First-principles data

| Compound | Space group | System | Method | Result |
|---|---|---|---|---|
| copper palladium oxide (Cu<sub>2</sub>PdO<sub>3</sub>) | C2/c, no. 15 | - | r²SCAN+U | largest site-resolved magnetic moment 0.64 μ_B; spontaneous magnetization 0.00 T; energy gain of the FM state over the most stable alternative spin configuration -21 meV per magnetic atom |
| lithium chromium oxide (Li<sub>3</sub>CrO<sub>4</sub>) | P2/c, no. 13 | - | r²SCAN+U | D<sub>calc</sub> 3.45 g cm⁻³; energy relative to the most stable decomposition products 70 meV/atom |
| rubidium silver zinc telluride (RbAgZnTe<sub>2</sub>) | Pnma, no. 62 | temperature: 300 | Boltzmann equation in PET-MAD, on a structure that the potential relaxed and DFT didn't | coherence fraction κ<sub>C</sub>/κ<sub>L</sub> at 300 K (MLIP, BTE) 25.10 %; Γ<sub>4ph</sub>/Γ<sub>total</sub> of heat-carrying modes (300 K, BTE, ML potential) 16.5 %; mean free path above which phonons carry half of the heat at 300 K (Boltzmann transport, machine-learned potential) 9.4 nm; a-axis lattice thermal conductivity at 300 K (BTE, machine-learned potential) 0.39 W/(m K); bb component of the lattice thermal conductivity tensor at 300 K (BTE with MLIP force constants) 0.60 W/(m K); lattice thermal conductivity along the c axis at 300 K (BTE, MLIP) 0.44 W/(m K) |
| lanthanum vanadium oxide (La<sub>3</sub>VO<sub>7</sub>) | Cm, no. 8 | - | r2SCAN meta-GGA | shear modulus G 42 GPa; Young's modulus (Y) 112 GPa |